Simulation summary

| Crystal | System | Method | Remark | Result |
|---|---|---|---|---|
| IrCl(CO)3* + B* → Ir(CO)3* + BCl* on Ir(111) (21.3 B/nm² precoverage) | surface cell area 1.03 nm² | optB88-vdW//rev-vdW-DF2 | the same calculation in rev-vdW-DF2 missed its lab check on clean surfaces' barriers; the surface itself rearranges; an adsorbed state may be short-lived; the search may have missed a lower arrangement of the layer | energy barrier measured from the isolated adsorbed reactants 0.85 eV |
| the reaction CH3OH* + O* → CH3O* + OH* on Ru(0001) precovered with 9.8 O per nm² | 1.02 nm² cell | rev-vdW-DF2 | this method missed its lab check on clean surfaces' barriers | energy barrier measured from the isolated adsorbed reactants 0.39 eV; ETS − E(separately adsorbed products) 0.12 eV; ΔEa,app (covered − clean), with gas-phase reference states 0.44 eV |
| the reaction HCOOH* + O* → HCOO* + OH* on Mo(110) precovered with 6.2 O per nm² | 1.12 nm² cell | optB88-vdW//rev-vdW-DF2 | the same calculation in rev-vdW-DF2 missed its lab check on clean surfaces' barriers; the layer rearranges into a higher form than its reference, and a lower one may exist | energy barrier measured from the isolated adsorbed reactants 0.25 eV |
| the reaction RhH(CO)4* + H* → Rh(CO)4* + H2* on Rh(111) precovered with 9.9 H per nm² | 1.01 nm² cell | optB88-vdW//rev-vdW-DF2 | the same calculation in rev-vdW-DF2 missed its lab check on clean surfaces' barriers; an adsorbed state may be short-lived; it may split as it lands; the path may rise further; only an estimate, as no saddle converged | energy barrier measured from the isolated adsorbed reactants 0.59 eV |
| reaction Zr(N(CH3)2)2* + H* → Zr(N(CH3)2)* + HN(CH3)2* on Al-terminated D023-ZrAl3(110) | - | rev-vdW-DF2 | this method missed its lab check; the saddle is only one stage's, and another may be higher; DFT didn't follow the whole path | energy barrier measured from the isolated adsorbed reactants 1.41 eV |